According to PBEsol+D3(BJ), a Mg2InBi(100) slab [Pmmn] (10.5 Å thick layer) (remark: doubtful: the cell's symmetry or starting geometry may have kept it from a lower structure) has an average DOS within approximately ±0.2 eV of the Fermi level of 0.424 states/eV per atom.
At the rVV10 level, a Zn substitutional on Cr in Ba2CrNbO6 [Fm-3m] (1-in-4 replacement) (remark: not the ground state) shows a total spin moment ms of the cell of 7.999 μB and a largest on-site spin moment of 2.406 μB.
According to r2SCAN-L, a NiHfAs2(100) slab [P4/nmm] (9.5 Å thick layer) (remark: doubtful: it includes the strain energy of another functional's geometry) has a surface energy of 1.2 J/m2.
At the PET-OMat-S (machine-learned potential) level, a freestanding sheet of TaSSe [R3m] (1 ML) (remark: doubtful: it includes the strain energy of another functional's geometry) shows a heat of formation of -0.9 eV/atom.
According to BLYP, Nb8Mn5Fe3 [Pm-3m] (remark: doubtful: it includes the strain energy of another functional's geometry) has a formation energy referenced to the Pm-3m phases of NbMn and NbFe of 11.00 meV per atom.
According to PET-MAD-S 1.6 (machine-learned potential), Hf3C2Si [P6_3/mmc] has a heat of formation of -1.0 eV/atom.
According to GGA-PBEsol, Ge substituting for Se in wurtzite MgSe [P63mc] (1 in 24) has a substitution energy E_sub of 4.8 eV.
According to HSE06+D3(BJ), a Sc substitutional on Hf (site 2 of 4) in ordered HfS1.25Se0.75 [P3m1] (1-in-12 replacement) (remark: doubtful: the k-mesh, or the interpolation on it, may be too coarse) has a computed widest gap in the density of states around EF of 1.163 eV, a total spin moment ms of the cell of 0.000 μB and a largest on-site spin moment of 0.000 μB.
According to HSE, EuAl2Ge2 [P-3m1] has an average DOS within approximately ±0.2 eV of the Fermi level of 0.103 states/eV per atom, a spin polarization near EF of 43.35 % and a largest on-site spin moment of 6.920 μB.
According to r²SCAN, a neutral vacancy on the Te sublattice (site 1 of 2) in Ag2SnSiTe4 [Fmm2] (32-atom simulation cell, with respect to the elemental phases) has a defect formation enthalpy ΔHf of 1.2 eV.
At the mTASK level, Zr3Ti2Pt3 [P6_3/mcm] shows an average DOS within approximately ±0.4 eV of the Fermi level of 0.721 states/eV per atom.
At the r²SCAN level, Ba2Au3CuAs4 [C222] shows an a-axis length of 6.556 Å, a length of lattice vector b of 6.587 Å and a c-axis lattice parameter of 10.43 Å.
At the GGA-PBEsol level, a Sn3As2S6(10-11) slab [P-3] (4.4 Å thick layer) shows a computed smallest direct gap of 0.705 eV.
According to HSE, a neutral vacancy on the Mg sublattice in ordered Mg0.5Hg0.5Se [I-42d] (32-atom simulation cell, with respect to the elemental phases) (remark: doubtful: it includes the strain energy of another functional's geometry) has a defect formation enthalpy ΔHf of 5.6 eV.
At the SevenNet-l3i5 (machine-learned potential) level, a neutral vacancy on the Ni sublattice in Ni2Cu7 [P-31m] (in the nickel-rich limit, using a cell of 27 atoms) shows a defect formation enthalpy ΔHf of 1.0 eV.
According to HSE, Y substituting for Th in Th3As4 [I-43d] (1 in 12) (remark: doubtful: it includes the strain energy of another functional's geometry) has a substitution energy E_sub of 0.8 eV.
According to HSEsol, a MgZn2N2(10-11) slab [P-3m1] (10.2 Å thick layer) (remark: doubtful: it includes the strain energy of another functional's geometry) has a surface energy of 1.3 J/m2.
At the r2SCAN+D3(BJ)-ATM level, a Ti4SiC2S(11-20) slab [P-6m2] (7.7 Å thick layer) shows an average DOS within approximately ±0.2 eV of the Fermi level of 0.506 states/eV per atom.
At the r²SCAN level, B2 YIn [Pm-3m] shows an a-axis length of 3.754 Å. As measured, it has a = 3.806 Å (CsCl type, 298 K).
At the r²SCAN level, a Zn substitutional on Ag in Y2CrAgC [P4/mmm] (1-in-6 replacement) shows an a-axis length of 5.017 Å, a c-axis lattice parameter of 3.892 Å, an average nearest-neighbor distance at the 22-coordinate dopant site of 3.624 Å and an atomic volume change ΔΩ/Ω0 of -0.158 %.
According to DFT-LDA, AlSnS2 [I4/mcm] has a bulk modulus K of 48 GPa.
At the r²SCAN level, a Ca substitutional on La in LaRu4B4 [P4_2/n] (1-in-4 replacement) shows a substitution energy E_sub of 1.1 eV.
According to DFT-LDA, Pt3PdS8 [R-3m] (remark: doubtful: it includes the strain energy of another functional's geometry) has a heat of formation of -0.5 eV/atom.
According to GGA-PBEsol, CuIn2AsS2 [I-4m2] has a volume of 23 A^3/atom.